First-principles data

RuGeO₄ (Cmmm)
functional: BEEF-vdW
lowest optical phonon frequency at Γ (imaginary shown as negative): 148.8 cm⁻¹